Calculated properties

Formula; Space group; Case; Theory; Remark; Result
aluminum nitride (AlN); -; defect pair of Ge replacing Al and a N vacancy, charge +1, spin 1/2, about Cs symmetry, nucleus: N with 3 Al at 1.89 to 1.91 Å and 1 Ge at 1.93 Å, 1.93 Å from the atom with the most spin; HSE06; -; "a_iso(¹⁴N) 18.9 MHz; ¹⁴N anisotropic hyperfine constant b (A∥ = a + 2b) 2.98 MHz; CQ(¹⁴N) 1.65 MHz; asymmetry parameter η 0.03; N↑ − N↓ in the atom's Voronoi cell 0.059 electrons; spin-up minus spin-down s occupation in the atom's PAW sphere 0.007 electrons"
gallium(III) nitride (GaN); -; defect pair of Be replacing Ga and Mn replacing Ga, charge -1, spin 2, about Cs symmetry, nucleus: N with 1 Be at 1.83 Å, 1 Mn at 1.92 Å and 2 Ga at 1.97 Å, 1.92 Å from the atom with the most spin; r2SCAN on HSE06 geometries; in a test radical the isotropic part was over 25% off the all-electron value; "a_iso(¹⁴N) -2.19 MHz; ¹⁴N anisotropic hyperfine constant b (A∥ = a + 2b) -1.88 MHz"
BN; F-43m; Si on B's site next to a vacancy of N, charge 0, spin 1, about C3v symmetry, nucleus: N with 4 B at 1.54 to 1.57 Å, 2.8 Å from the atom with the most spin, mean of 6 alike; DD-PBE0 on HSE06 geometries; -; "a_iso(¹⁴N) 5.65 MHz; ¹⁴N anisotropic hyperfine constant b (A∥ = a + 2b) 1.20 MHz; N↑ − N↓ in the atom's Voronoi cell 0.041 electrons"